1. matlockite-type BaFCl: PBEsol CBM effective mass 0.55 m_0